Calculated properties

sX-LDA predicts that AlIn2Se3 [P1] has a calculated E_g of 1.45 eV.
DFT (PBEsol) predicts that PtCo₄ [I4/m] has a calculated E_g of 0.00 eV.
SevenNet-l3i5 (machine-learned potential) gives CuAgSn₆ [R-3] (remark: without LO-TO splitting) a top zone-centre optical mode of 153 cm⁻¹.
DFT (PBEsol) gives Y₃Ni₄Si₄ [Immm] a calculated E_g of 0.00 eV.
r2SCAN meta-GGA predicts that Pd3C [R-3c] has a near-Fermi-level density of states (DOS, window half-width ≈ 0.2 eV) of 0.409 states/eV per atom.
HSE06 hybrid DFT gives AuRhSe2 [P63/mmc] an a-axis length of 3.723 Å, a c of 14.59 Å, a D_calc of 8.682 g cm⁻³, a mean nearest-neighbor separation of 2.435 Å, a minimum distance from Au to its nearest neighbors of 2.421 Å and a longest Au–neighbour distance in the first coordination sphere of 2.421 Å.
rMS-RPBEl gives δ-Al₃Ni₂ (shear strain of +2.25% between the [1-100] and [0001] directions) a near-Fermi-level density of states (DOS, window half-width ≈ 0.2 eV) of 0.262 states/eV per atom, an elastic strain energy of 1.927 meV per atom and a σ_shear of 2.057 GPa.
MACE-MPA-0 (machine-learned potential) predicts that Ti2TaMo [P4/mmm] has a volume per atom of 16.7 A^3/atom.
HSE06 hybrid DFT predicts that SnGe₄C [Cm] has a calculated E_g of 0.00 eV.
PBEsol+U gives LaMnSbO₆ [P312] (-1% (0001) biaxial strain) a net magnetic moment μ of 0.33 μB per atom.
r2SCAN meta-GGA predicts that MnPd₈ [I4/mmm] (-0.5% (110) biaxial strain) has a volume per atom of 14.9 A^3/atom.
DFT (PBEsol) predicts that Cd3Zn2Te5 [R3m] has a volume per atom of 31.7 A^3/atom.
HSE06 hybrid DFT gives Co2Ag3Cu3 [Amm2] (+4.5% shear strain between [010] and [001]) a calculated E_g of 0.00 eV.
rVV10 predicts that C₁₀H₁₂N₂O₈Se₂ [P-1] has a calculated minimum direct energy gap of 3.114 eV.
r²SCAN-L predicts that Ca₂Au₄GaGe₃ [P-4m2] (uniaxial [001] strain of +0.5%) has a calculated E_g of 0.00 eV.
SG4 predicts that InHBr₂ [I4/mcm] (remark: doubtful: it relaxed to a cell whose proportions differ from the given one's by over 8%) has a VRH shear modulus G of 6.42 GPa, a Hill Young's modulus E_H of 16.92 GPa, an elastic stiffness coefficient c11 of 31.10 GPa, an elastic stiffness coefficient c12 of 19.39 GPa and an elastic stiffness coefficient c13 of 13.15 GPa.